1. ZnRuHf2 in P4/mmm, #123: DFT-PBEsol C33 198.9 GPa, C44 78.35 GPa, Hill-averaged Poisson ratio 0.307, polycrystalline longitudinal sound velocity 4.460 km s⁻¹, polycrystalline transverse sound velocity 2.355 km s⁻¹, Debye temperature ΘD from the average sound velocity 305.0 K
2. Cu2Ag5 in I4/mmm, #139: DFT-PBEsol C33 146.4 GPa, C44 60.88 GPa, Hill-averaged Poisson ratio 0.368, polycrystalline longitudinal sound velocity 4.136 km s⁻¹, polycrystalline transverse sound velocity 1.892 km s⁻¹, Debye temperature ΘD from the average sound velocity 256.6 K